Simulation summary

Formula & Space group & Case & Functional & Remark & Result & experimental value \\
\hline
trigonal INSb₄ & P3m1 & - & optB88-vdW & - & density of states within about 0.4 eV of the Fermi level 0.440 states/eV per atom & - \\
InGaSe2 & P-6m2 & - & GW (G0W0 from PBE) & - & computed band gap 1.04 eV & - \\
tetragonal CNTaZr & P4/mmm & - & optB88-vdW & - & volume 11.7 Å³ per atom & - \\
monoclinic AsGa₆P₄Sb & Cm & - & DFT (PBEsol) & - & electron effective mass 0.09 electron masses & - \\
rhombohedral ordered In₀.₈Ga₀.₂P₀.₄Sb₀.₆ & R3m & - & PET-OMat-S (machine-learned potential) & without LO-TO splitting & highest zone-center phonon 321 cm⁻¹ & - \\
MgCdSTe & R3m & +0.5% biaxial strain in the (11-20) plane & PBE0@PBE & - & computed smallest direct gap 2.073 eV & - \\
ordered W₀.₅Mo₀.₅Se₂ & - & two-dimensional structure, under an in-plane biaxial strain of +2% & HSE03 & - & electron affinity 4.04 eV & - \\
monoclinic ordered Sn₀.₁₂₅Ge₀.₈₇₅S & Cm & - & rVV10 & without LO-TO splitting & highest zone-center phonon 305 cm⁻¹ & - \\
Pt & Fm-3m & - & GFN1-xTB (tight binding) & - & elastic constant C11 197.6 GPa; elastic constant C12 192.3 GPa; elastic constant C44 -33.40 GPa & C11 = 346.7 GPa (fcc, 298 K), C12 = 251 GPa (cubic, single crystal, 298 K), C44 = 77 GPa (fcc) \\
rhombohedral ordered AlP₀.₅As₀.₅ & R3m & +1% biaxial (0001) strain at constant perpendicular cell length & GW (G0W0 from PBE) & - & computed smallest direct gap 2.958 eV & - \\
Mo2S3Se & - & sheet & DFT (r2SCAN) & - & computed band gap 1.65 eV & - \\
monoclinic ordered Ge₀.₇₅Si₀.₂₅ & C2/m & -3% biaxial (001) strain at constant perpendicular cell length & Tersoff (force field) & - & energy relative to the unstrained cell 26.38 meV/atom; mean in-plane stress, positive in tension -6.843 GPa & - \\
orthorhombic CoMnNi₄Pt₂ & Pmm2 & - & DFT (PBE) & - & density 12.25 g/cm³; mean distance to the nearest neighbour 2.528 Å; lattice constant a 3.667 Å; lattice constant b 3.717 Å; lattice constant c 7.350 Å; mean distance from the Co site to its 12 nearest neighbours 2.554 Å & - \\
tetragonal BiKMg & P4/nmm & - & PW91 & - & volume 34.5 Å³ per atom & - \\
TaMoS4 & - & sheet & DFT (PBE) & - & mean distance to the nearest neighbour 2.436 Å; height between the outermost atoms 3.123 Å; lattice constant a 3.275 Å; lattice constant b 5.684 Å; mean distance from the S site to its 3 nearest neighbours 2.447 Å & - \\
trigonal ordered GaTe₀.₁₂₅Se₀.₈₇₅ & P3m1 & biaxial ε_∥ = -2.4%, (0001) plane & HSE06@PBE & - & computed smallest direct gap 1.244 eV & - \\